rVV10 predicts that the (101) face of tetragonal Mo5W2 (I4/mmm) (9.3-Å-thick slab) has a vacuum work function of 4.27 eV.
LDA gives a (110)-oriented film of Al4CoCuRu2 (thickness ~8 Å, Ir replacing the outermost Al atoms) a vacuum work function of 5.27 eV.
HSE06 predicts that the (10-10) face of hexagonal Ni2SbSc (P63/mmc) (7.2-Å-thick slab) has a vacuum work function of 3.64 eV.
PBEsol gives the (010) surface of SrZrPdTe3 (P21/m) (6.2 Å film) a vacuum work function of 4.16 eV.